Task: estimate the rev-vdW-DF2 result for CH<sub>3</sub>CCC(CH<sub>3</sub>)O* on Mo(110).
Answer: ΔZPE of adsorption 0 eV, net Bader charge of the adsorbate -1.67 e, ΔΦ upon adsorption (1 adsorbate per 1.12 nm²) -0.64 eV and highest harmonic vibrational frequency of the adsorbate 3025 1/cm

Q: What does r2SCAN+rVV10 on rev-vdW-DF2 geometries give for an ordered monolayer of the thiol C6H6S (R-SH → RS* + H*, R = phenyl, H* on a surface anion) on bare monoclinic HfO2(001) (remark: not checked against measurements; a small difference, which magnifies errors; at one density or more, includes a rearrangement of the surface)?
A: The reaction energy per additional molecule as coverage goes from 2.53 to 3.79 nm⁻² (negative if favourable) is -1.5 eV.

Task: estimate the HSE06 at r2SCAN's lattice result for the complex formed by a H interstitial and a F atom occupying an O lattice site in corundum (Al<sub>2</sub>O<sub>3</sub>) (charge 0, C1 symmetry, local vibrational mode: the highest of 3).
Answer: harmonic vibrational frequency (80-site supercell, single k-point) 1783 1/cm

Q: What does rev-vdW-DF2 give for C<sub>6</sub>H<sub>6</sub>(ads) on TiN(100) with N/Ti termination?
A: The ΔZPE of adsorption is 0.01 eV, the net Bader charge of the adsorbate is -0.05 e, the ΔΦ upon adsorption (1 adsorbate per 1.07 nm²) is -0.24 eV and the highest harmonic vibrational frequency of the adsorbate is 3092 1/cm.

Q: What does one-shot HSE06 on r2SCAN+rVV10 orbitals and geometries give for a free-standing (110) film of 8 cation layers cut from cubic (fluorite, Fm-3m) CeO2 (at -2% biaxial strain, bare) (remark: not checked against measurements; one-shot gaps come out too wide in this compound; the k-mesh can miss a band edge)?
A: The E<sub>vac</sub> − E<sub>CBM</sub>(bulk) averaged over both faces is 1.47 eV.

Q: What does r2SCAN on r2SCAN+rVV10 geometries give for a surface Co atom (bonded to 9 Co, and to C and N of the adsorbate; level with the adsorbate-free surface's top heavy atom) beside the adsorbed product of the step aniline → NHPh* + H* (aniline dissociates at a bond to H) on bare Co(0001) (coverage 1.19 per nm²) (remark: the product may have lower forms)?
A: The atoms-in-molecules (AIM) charge on Co in the ground state is 0.20 e, the final-state partial charge on Co from Bader analysis, including the charge of the core hole is 0.06 e, the local spin magnetic moment on Co in the ground state is 1.74 μ_B and the on-site spin magnetic moment μ<sub>s</sub> of Co (XPS final state, with core hole) is 0.36 μ_B.

Q: What does hybrid DFT (HSE06) give for a Cr atom occupying a Zr lattice site in m-O<sub>2</sub>Zr (total spin moment of 1 μB in the +1 charge state and 2 μB in the 0 charge state)?
A: The (+/0) charge transition level above the VBM is 0.92 eV and the (+/0) charge transition level below the CBM is 4.37 eV.

Q: What does B2GP-PLYP-D3(BJ)//ωB97X-D3(BJ) give for the gas-phase dissociative electron attachment e⁻ + Si(iBu)Cl2 → SiCl2⁻ + iBu (remark: not checked against measurements)?
A: The 0 K thermochemical limit for the reaction is 0.81 eV.

Q: What does r2SCAN+rVV10 give for an isolated Ta adatom on the clean (010) surface of NiSi (space group Pnma, shortest axis b) (surface reactions not excluded) (remark: this method missed its lab check; may include a change of the surface itself; it reacts with the surface, and a lower structure may well be missing; the thin slab distorts; the surface is metastable, as it has a lower form)?
A: The adatom binding energy E<sub>b</sub>, free-atom reference (positive = bound) is 7.79 eV.

Task: estimate the DFT (r2SCAN) result for an O atom (neighbours Ga at 1.88 Å (which has 4 O), Ga at 2.03 Å (5 O), In at 2.12 Å (5 O); 2.09 Å from the defect) at an O vacancy (charge +2; the missing O was bonded to 1 In, 1 Ga and 2 Zn; nearest metals Ga at 1.9 Å, In at 2.1 Å, Zn at 2.5 Å, Zn at 2.5 Å and In at 3.7 Å) in amorphous InGaZnO4 (cooled at 3 K/ps) (remark: not checked against measurements; a learned potential made the glass; without the cell's charged background, about 0.2 eV higher per unit of positive charge; with the core hole its sign may differ).
Answer: initial-state contribution to the O 1s binding energy shift from the average over O atoms in the defect-free film 0.42 eV and defect-induced initial-state shift in the O 1s binding energy of the same atom 1.07 eV

Task: estimate the r2SCAN+rVV10 result for the C<sub>2</sub>H<sub>2</sub>/CoSi<sub>2</sub>(111) adsorption system, bare substrate with Si-Co-Si trilayer termination (molecularly adsorbed at 0.91 per nm²) (remark: not checked against measurements).
Answer: energy of adsorption, negative when adsorption is favorable -2.93 eV

Q: What does r2SCAN+rVV10 give for one H2 molecule in low-density amorphous SiO<sub>2</sub> (saddle-point configuration at one amorphous cell's Si10O10 ring bottleneck, nearest atom 2.84 Å from the center in the gas-free matrix, minimum penetrant–matrix distance H–O 2.56 Å) (remark: the glass is a bond-switching model; the top is approximate, as no saddle converged)?
A: The QTAIM charge of the molecule is 0.00 e, the bond length of the molecule is 0.744 Å, the maximum displacement d<sub>max</sub> of any glass atom is 0.06 Å and the distortion energy of the glass matrix is 0.00 eV.

Q: What does transition-state theory on PBEsol give for a single Al adatom at an A step (with a square microfacet) of Ru(0001) (remark: the same calculation in r2SCAN+rVV10 missed its lab check on barriers)?
A: The hop-over (roll-over) step-descent rate per path at 25 °C is 4.5e+06 s⁻¹, the hop-over (roll-over) step-descent rate per path at 100 °C is 7e+07 s⁻¹, the hop-over (roll-over) step-descent rate per path at 250 °C is 1.6e+09 s⁻¹ and the hop-over (roll-over) step-descent rate per path at 400 °C is 9e+09 s⁻¹.

Task: estimate the PBEsol on r2SCAN geometries result for the recoil ejection of Cl from the surface of Cl/Cu(111) at a coverage of 4.6 atoms/nm² (outermost surface Cl, 3-fold coordinated to Cu, kicked straight out along the normal, lateral cell area 0.66 nm², 0 K) (remark: the same calculation in r2SCAN missed its lab check on differences between elements' cohesive energies).
Answer: unrelaxed removal energy of neutral Cl (all atoms fixed) 3.67 eV

Task: estimate the rev-vdW-DF2//r2SCAN+rVV10 result for the reaction Mo(CO)6 → Mo(CO)5* + CO* at a full inhibitor layer of octylphosphonic acid (bound by OctPO3H2 → PC8H18O3* + ½ H2; 5.4 per nm²) on clean tungsten (110) surface (simulation cell cross-section 1.48 nm²) (remark: not checked against measurements; from a constrained structure, not a true saddle; the inhibitors move aside, over an unknown barrier).
Answer: apparent activation energy relative to the separated reactants 8.82 eV, E<sub>TS</sub> − E<sub>IS</sub>, with the adsorbed state as initial state (IS) 9.30 eV and ΔE‡ shift of the TS level by the inhibitor (inhibited − uninhibited, best site on each) 13.67 eV

Task: estimate the HSE06 + Boltzmann transport with a constant mean free path result for Pt<sub>2</sub>SiY in Pnma, no. 62 (structure relaxed with r2SCAN, axes chosen so that a > b > c) (remark: the same calculation in r2SCAN missed its lab check).
Answer: apparent Hall density at T = 295 K based on the magnitude of the average R<sub>H</sub> 0.943 ×10²² cm⁻³ and μ<sub>Hall</sub>/ℓ (T = 295 K, MFP ℓ in nm) 2.57 cm2/V·s

Q: What does r2SCAN+rVV10//rev-vdW-DF2 give for the cyclo[CH(SiCl<sub>2</sub>)CHCHCHCH](a) → cyclo[CH(SiCl)CHCHCHCH](a) + Cl(a) step on a NbSi<sub>2</sub>(10-12) slab with Si termination (remark: not checked against measurements)?
A: The reaction energy at infinite separation of the adsorbed species is -0.27 eV.

Q: What does r2SCAN+rVV10 give for perovskite CaTiO<sub>3</sub> with 1 Al_Ti and 1 Nb_Ti substitutions in 8 formula units (lowest in energy of the arrangements tried, relaxed to σ<sub>ij</sub> = 0, P-1 space group) (remark: not checked against measurements)?
A: The normalised weight w_O at the valence band edge is 0.95, the Ti weight at the conduction band minimum (CBM) is 0.77, the Nb weight at the conduction band minimum (CBM) is 0.17 and the O weight at the conduction band minimum (CBM) is 0.05.

Q: What does RPBE//rev-vdW-DF2 give for the reaction CF3C(O)O* → CF3CO* + O* on Ir(111) (remark: not checked against measurements)?
A: The reaction energy at infinite separation of the adsorbed species is 0.57 eV.

Task: estimate the DFT (r2SCAN) result for an In atom (neighbours O at 2.08, 2.13, 2.14, 2.17, 2.23 and 2.27 Å; nearest metal Ga at 2.98 Å; 3.66 Å from the defect) at an O vacancy (charge +2; the missing O was bonded to 2 In and 1 Ga; nearest metals In at 2.1 Å, In at 2.4 Å, Ga at 2.6 Å, Ga at 3.6 Å and In at 3.7 Å) in non-crystalline In-Ga oxide of metal composition In:Ga = 1:1 (remark: not checked against measurements; a learned potential made the glass; includes a lasting rearrangement of the glass; without the cell's charged background, about 0.2 eV higher per unit of positive charge; with the core hole its sign may differ).
Answer: initial-state contribution to the In 1s binding energy shift from the average over In atoms in the defect-free film -0.73 eV and defect-induced initial-state shift in the In 1s binding energy of the same atom -0.65 eV

Q: What does optB88-vdW//rev-vdW-DF2 give for the reaction 7/4 CoSi2(s) + SiH3N(CH3)2(g) → 1/4 Si3N4(s) + 7/4 CoSi(s) + 2 SiC(s) + 9/2 H2(g) (remark: not checked against measurements)?
A: The reaction energy without zero-point or thermal corrections is -1.97 eV, the free energy of reaction, ΔG<sub>r</sub>, at 200 °C and a partial pressure of 1 bar for each gas is -4.19 eV, the free energy of reaction, ΔG<sub>r</sub>, at 300 °C and a partial pressure of 1 bar for each gas is -4.51 eV and the free energy of reaction, ΔG<sub>r</sub>, at 400 °C and a partial pressure of 1 bar for each gas is -4.83 eV.

Task: estimate the HSE06-D3(BJ)//r2SCAN+rVV10 result for the etch reaction ZrF4(s) + 4 HCOOH(g) → Zr(HCOO)4(g) + 4 HF(g) of ZrF<sub>4</sub> bulk in C2/c (remark: only r2SCAN+rVV10 has a lab check's verdict).
Answer: overall reaction energy, normalised to the number of atoms removed 3.17 eV

Q: What does rev-vdW-DF2//r2SCAN+rVV10 give for the ligand transfer F* + SiCl4 → Cl* + SiFCl3, which hands Cl to a top Ga atom (originally bonded to 3 F and 2 O; already with 2 Cl in place of as many F) on fluorinated β-Ga2O3(010), with 11.6 F per nm² (1.37 nm² cell) (remark: r2SCAN+rVV10 missed its lab check on barriers; other bonds change too; the surface is metastable, as it has a lower form)?
A: The transition-state energy relative to the adsorbed products is 2.28 eV.

Q: What does DFT (r2SCAN) give for the 14 Ga atoms in amorphous In-Ga-Zn oxide (In:Ga:Zn = 2:1:2) (defect-free, quenched sample 4) (remark: such values missed their lab check; a learned potential made the glass)?
A: The ⁷¹Ga C_Q magnitude averaged over all sites is 15.8 MHz, the average absolute nuclear quadrupole coupling constant (C_Q) of ⁷¹Ga for the 10 sites with 4-fold oxygen coordination is 15.7 MHz and the average absolute nuclear quadrupole coupling constant (C_Q) of ⁷¹Ga for the 3 sites with 5-fold oxygen coordination is 16.7 MHz.

Q: What does PBE0-D3(BJ) give for gaseous VI3?
A: The dipole moment is 0.62 D, the energy of the highest occupied molecular orbital is -7.27 eV, the calculated E<sub>LUMO</sub> − E<sub>HOMO</sub> is 3.26 eV, the ZPE is 5.8 kJ/mol, the standard-state entropy at 298 K is 391 J/(mol K) and the harmonic frequency of the mode with the highest IR intensity is 310 1/cm.

Task: estimate the r2SCAN-D4//ωB97X-D3(BJ) result for gaseous Rh(C2H4)Cp.
Answer: E(triplet) − E(singlet) 26.0 kJ/mol

Q: What does rev-vdW-DF2 give for a 5-layer stack of MoS2 in AbA CaC AbA BcB CaC stacking (stacking listed bottom to top, anions in uppercase) (remark: not checked against measurements)?
A: The avg. ESP at layer 2 atoms minus avg. ESP at layer 1 atoms (bottom-up numbering) is 70.0 mV, the avg. ESP at layer 3 atoms minus avg. ESP at layer 2 atoms (bottom-up numbering) is -61.7 mV, the avg. ESP at layer 4 atoms minus avg. ESP at layer 3 atoms (bottom-up numbering) is -63.2 mV and the avg. ESP at layer 5 atoms minus avg. ESP at layer 4 atoms (bottom-up numbering) is -71.2 mV.

Q: What does RPBE on rescaled rev-vdW-DF2 geometries give for Al(111) with one top-layer Al atom replaced by Co (remark: the same calculation in rev-vdW-DF2 missed its lab check on pure metals; a lower magnetic state may have been missed; reference state: a lower magnetic state may have been missed)?
A: The E<sub>seg</sub> (vs. equivalent site 4.7 Å deep, negative when this site is preferred) is 0.27 eV.

Task: estimate the optB88-vdW//rev-vdW-DF2 result for the surface reaction HN(CH<sub>3</sub>)<sub>2</sub>* → N(CH<sub>3</sub>)<sub>2</sub>* + H* on the Ni-terminated δ-Ni<sub>2</sub>Si(100) surface (axes b < a < c) (remark: not checked against measurements).
Answer: reaction energy at infinite separation of the adsorbed species 0.35 eV

Task: estimate the r2SCAN+rVV10 result for (cyclopentadienyl)tris(dimethylamido)hafnium adsorbed on a full inhibitor layer of pivalic acid (bound by tBuCOOH + NH2* → C5H9O2* + NH3; 3.4 per nm²), less one molecule per cell, on amorphous Si3N4 with 4.3 NH2 and 4.3 NH per nm² (1.16 nm² cell) (remark: one patch of a glass that a learned potential made; the slab has a lower form).
Answer: shortest H(molecule)–H(inhibitor) distance 2.07 Å, z-position of the precursor Hf relative to the top heavy atom of the undisturbed layer 1.8 Å and adsorbate net charge from Bader analysis 0.01 e

Task: estimate the DFT (r2SCAN) result for a Zn atom (bonded to 4 O at 1.91 to 2.03 Å) in non-crystalline In-Zn oxide of metal composition In:Zn = 5:1 (defect-free, melt-quenched sample 1) (remark: such values missed their lab check; a learned potential made the glass).
Answer: zinc-67 quadrupolar coupling C_Q 19.3 MHz and quadrupolar asymmetry 0.65

Task: estimate the r2SCAN-D4/SMD//B3LYP-D4 result for ethylenediamine-promoted Si–O bond hydrolysis of the SiO<sub>2</sub> cluster model Si(OH)<sub>3</sub>-OSi(OH)<sub>3</sub> in water (3 additional explicit water molecules, 1 M etchant, associative mechanism) (remark: this method missed its lab check; the change with temperature is unreliable).
Answer: decadic logarithm of the Eyring–Polanyi rate per bond in s⁻¹ at 80 °C with etchant at 1 mol dm⁻³ 5.5